{"compound": "interstitial H near the interface of SiO2 on relaxed Si0.25Ge0.75(001)", "system": "5.7 Å from interface 2 in a-SiO₂, bonded to 1 O for q = +1 and to 1 Si for q = -1", "method": "HISS", "remark": "one site in one model; one charge is only metastable; its depth differs with its charge; the same calculation in HSE06 missed its lab check", "transition level above valence band of Si0.25Ge0.75 (0/-1) [eV]": -0.20}